Simulation summary

HgLiTe2Tl in No. 119; AM05; lowest optical phonon at the zone centre (negative if imaginary): 27.14 cm⁻¹
Al6NAs5 in R3; GFN1-xTB (tight binding); lowest optical phonon at the zone centre (negative if imaginary): 45.49 cm⁻¹
CaFeP2Rh in No. 119; MACE-MPA-0 (machine-learned potential); lowest optical phonon at the zone centre (negative if imaginary): 139.8 cm⁻¹
MoNi3 in No. 194; HSE06; lowest optical phonon at the zone centre (negative if imaginary): 130.6 cm⁻¹
LaBi2 in Cmmm; SevenNet-l3i5 (machine-learned potential); lowest optical phonon at the zone centre (negative if imaginary): 25.91 cm⁻¹
Al2CuRu in No. 123; WC; lowest optical phonon at the zone centre (negative if imaginary): 146.3 cm⁻¹
PbPtSr in No. 198; PET-OMat-S (machine-learned potential); lowest optical phonon at the zone centre (negative if imaginary): 28.99 cm⁻¹
BaCdO2 in No. 123; PBEsol; lowest optical phonon at the zone centre (negative if imaginary): -189.4 cm⁻¹
BiK2O4Sb in No. 5; r2SCAN; lowest optical phonon at the zone centre (negative if imaginary): 64.44 cm⁻¹; mean electronic relative permittivity: 3.771; long-wavelength refractive index (mean over directions): 1.942
Cu5Pd4 in No. 139; EAM (force field); lowest optical phonon at the zone centre (negative if imaginary): 105.4 cm⁻¹
C2H6Zn in P21/c, at 6 GPa; r2SCAN+D3(BJ); lowest optical phonon at the zone centre (negative if imaginary): 74.48 cm⁻¹
Hf2MgPt4Zn in No. 166; HSE06; lowest optical phonon at the zone centre (negative if imaginary): -34.37 cm⁻¹
CrTa2Zn in No. 123; PBEsol; lowest optical phonon at the zone centre (negative if imaginary): 93.77 cm⁻¹
Pd2Tl3Y in No. 191; PBEsol; lowest optical phonon at the zone centre (negative if imaginary): -59.92 cm⁻¹
C29H23OP in No. 9, at 0.5 gigapascals; HSE06+D3(BJ) (remark: doubtful: the cell isn't fully relaxed); lowest optical phonon at the zone centre (negative if imaginary): 34.14 cm⁻¹
C38H40Cl6N6O2S2 in No. 2, at 0.5 gigapascals; rVV10; lowest optical phonon at the zone centre (negative if imaginary): 33.54 cm⁻¹
AcInOSe2 in No. 129; MACE-MPA-0 (machine-learned potential); lowest optical phonon at the zone centre (negative if imaginary): -58.74 cm⁻¹
Lu2NbO7Y in No. 63; MACE-MPA-0 (machine-learned potential); lowest optical phonon at the zone centre (negative if imaginary): -86.76 cm⁻¹
Bi2CdSr2 in No. 36; SevenNet-0 (machine-learned potential); lowest optical phonon at the zone centre (negative if imaginary): 32.03 cm⁻¹
IrNi3Y2 in No. 166; PET-OMat-S (machine-learned potential); lowest optical phonon at the zone centre (negative if imaginary): 99.18 cm⁻¹
C4H3BrN2 in No. 14, at 6 gigapascals; PET-OMat-S+D3(BJ) (machine-learned potential) (remark: doubtful: the cell isn't fully relaxed); lowest optical phonon at the zone centre (negative if imaginary): 28.10 cm⁻¹
Cu4AgAl in C2/m; PET-OMAD-S (machine-learned potential); lowest optical phonon at the zone centre (negative if imaginary): 105.5 cm⁻¹
CaLa2CoO6 in R-3; PBEsol; lowest optical phonon at the zone centre (negative if imaginary): 99.74 cm⁻¹
Fe12Si5 in No. 155; PET-OMat-S (machine-learned potential); lowest optical phonon at the zone centre (negative if imaginary): 71.00 cm⁻¹
ordered Cs0.5Rb0.5H in No. 123; PBEsol; lowest optical phonon at the zone centre (negative if imaginary): 28.66 cm⁻¹; mean electronic relative permittivity: 3.716; long-wavelength refractive index (mean over directions): 1.928; birefringence (extraordinary less ordinary index): -0.012
Ge3In2Mg3 in No. 71; PET-OMAD-S (machine-learned potential); lowest optical phonon at the zone centre (negative if imaginary): 13.66 cm⁻¹
Cu12InSn2 in No. 87; PET-OMAD-S (machine-learned potential); lowest optical phonon at the zone centre (negative if imaginary): 82.74 cm⁻¹
S2Ti, 2D sheet, strained +1% along both in-plane axes; SevenNet-l3i5 (machine-learned potential); lowest optical phonon at the zone centre (negative if imaginary): 144.4 cm⁻¹
FeLuNO in No. 123; HSE06; lowest optical phonon at the zone centre (negative if imaginary): 83.93 cm⁻¹
Al3Fe4 in No. 139; EAM (force field) (remark: doubtful: it relaxed to a cell whose proportions differ from the given one's by over 8%); lowest optical phonon at the zone centre (negative if imaginary): 83.16 cm⁻¹
Ag3F7Hf in No. 160; PET-MAD-S 1.6 (machine-learned potential); lowest optical phonon at the zone centre (negative if imaginary): 52.84 cm⁻¹
MnNiAl2 in P4/mmm; r2SCAN; lowest optical phonon at the zone centre (negative if imaginary): 178.5 cm⁻¹